[r²SCAN] Pt2In3 in P-3m1, #164: density of states within about 0.4 eV of the Fermi level = 0.216 states/eV per atom
[PBEsol] Pt in I4/mmm: density of states within about 0.4 eV of the Fermi level = 1.488 states/eV per atom
[r²SCAN] InAl5N5P in P3m1, #156: density of states within about 0.4 eV of the Fermi level = 0.042 states/eV per atom
[LDA] ordered In0.5Ga0.5P0.5Sb0.5 in P3m1, #156: density of states within about 0.4 eV of the Fermi level = 0.172 states/eV per atom
[rVV10] Ru4SeCl9Br2 in P1, #1, middle one of the dopant pairs: density of states within about 0.4 eV of the Fermi level = 0.714 states/eV per atom
[N12] Cu2GeS2Se in Imm2: density of states within about 0.4 eV of the Fermi level = 0.099 states/eV per atom
[r²SCAN] MoSi2C3 in P63mc, #186, neutral C vacancy defect (next to 3 Mo and 1 Si), 48-atom supercell: density of states within about 0.4 eV of the Fermi level = 0.314 states/eV per atom
[HSE06] rock-salt TiC in Fm-3m, #225, Cd substituting for Ti, on 1 of 16 sublattice sites: density of states within about 0.4 eV of the Fermi level = 0.160 states/eV per atom
[PBEsol] Rb3As2 in C2/c, #15, K substituting for Rb (10-fold site), on 1 of 18 sublattice sites: density of states within about 0.4 eV of the Fermi level = 0.815 states/eV per atom
[HISS] Au2In2SnBi in R3m, #160: density of states within about 0.4 eV of the Fermi level = 0.311 states/eV per atom
[HSE06] Mg5Sc3 in Cmmm, #65: density of states within about 0.4 eV of the Fermi level = 0.625 states/eV per atom
[r2SCAN+SOC] TaMo2N3 in P-31m, #162: density of states within about 0.4 eV of the Fermi level = 0.405 states/eV per atom